DFT results

Crystal  System  Method  Remark  Distance from the Ta solute to the nearest Ru atom [angstrom]  Distance from the Ta solute to the nearest Cu atom [angstrom]  Bader charge of the tantalum solute [e]  Voronoi atomic volume of segregated Ta [Å3]
Ta at the coincidence interface of Cu(111) with Ru(0001)  most stable site, one solute atom per 0.72 nm², matched at 13:12 surface cells, rotated by 16.1°, Ru strained by -2.7% and -2.7%  r2SCAN meta-GGA  an idealized interface, with no sites tried inside the Ru  2.49  2.53  1.24  13.0